Simulation summary

Crystal, Symmetry, Case, Functional, Remark, Fermi contact term of the ¹¹⁹Sn hyperfine interaction [MHz], Axial component b of the tin-119 hyperfine tensor (A∥ = A_iso + 2b) [MHz]
rutile stannic oxide, "P4₂/mnm, no. 136", "zinc–zinc complex (Zn_Sn–Zn_Sn), charge -3, spin 1/2, about Cs symmetry, nucleus: Sn with 6 O at 2.00 to 2.08 Å, 4.66 Å from the atom with the most spin", HSE06, the isotropic part lacks core polarization, 27.0, 0.55
m-hafnia, -, "carbon–tin complex (C_O–Sn_Hf), charge +1, spin 1/2, on the O site with 3 Hf at a mean 2.08 Å, about C1 symmetry, nucleus: Sn with 5 O at 2.06 to 2.19 Å and 1 C at 2.14 Å, part of the defect, 2.14 Å from the atom with the most spin", PBEsol on HSE06 geometries, this charge is never the stable one; the isotropic part lacks core polarization, 705, 6.18